Crystal, Space group, Theory, Result
Cu2B2S3Se, Pc, mBJ, calculated bandgap 2.1 eV
Bi2HfO6Sn, R3, r2SCAN, average volume per atom 15 Å3/atom